{"formula": "cristobalite-like GeSe2", "sg": "I-42d", "case": "Gd on Ge's site", "xc": "DD-RSH-CAM", "nearest-neighbour distance dNN of Gd (neighbour: Se), charge +1 [Å]": 2.74, "magnitude of the Gd displacement from its lattice site for defect charge +1 [Å]": 2.01, "nearest-neighbour distance dNN of Gd (neighbour: Se), charge -1 [Å]": 2.73, "magnitude of the Gd displacement from its lattice site for defect charge -1 [Å]": 0.04}